DFT results

amorphous oxide with a metal composition of In:Ga:Zn = 4:1:1, Ga atom (with a share of the trapped electrons; neighbours O at 1.94, 1.95, 1.97 and 2.19 Å; nearest metal In at 2.81 Å; 1.69 Å from the defect) at an O vacancy with one H 2.6 Å away (charge -1; as H on metal; the missing O was bonded to 3 In and 1 Zn; the metals nearest to the vacant site are Ga at 1.7 Å, In at 1.7 Å, In at 2.5 Å, In at 2.9 Å and Zn at 3.2 Å); r2SCAN (remark: not checked against measurements; a learned potential made the glass; metals trap two of the electrons, and in HSE06 such forms are almost never as stable as charge +1; without the cell's charged background, about 0.2 eV higher per unit of positive charge; with the core hole its sign may differ); initial-state gallium 1s core-electron binding energy minus its mean value in the film without defects 0.21 eV; initial-state Ga 1s core-level binding energy shift relative to the same atom in the defect-free structure 0.23 eV
amorphous oxide with a metal composition of In:Ga:Zn = 1:4:1, Ga atom (bonded to 5 O; 3.23 Å from the defect) at an O vacancy (charge +2; the missing O was bonded to 1 In, 1 Ga and 1 Zn; nearest metals Ga at 2.4 Å, Zn at 2.6 Å, In at 2.6 Å, Ga at 2.8 Å and Ga at 2.9 Å); r2SCAN (remark: not checked against measurements; a learned potential made the glass; without the cell's charged background, about 0.2 eV higher per unit of positive charge; with the core hole its sign may differ); initial-state gallium 1s core-electron binding energy minus its mean value in the film without defects 0.25 eV; initial-state Ga 1s core-level binding energy shift relative to the same atom in the defect-free structure 0.23 eV